Calculations on gaseous Ru(CO)3(PMe3)⁺ (doublet, cation of: tricarbonyl(trimethylphosphine)ruthenium) with ωB97X-D3(BJ) yield a PMe3 Hirshfeld spin population of 0.01.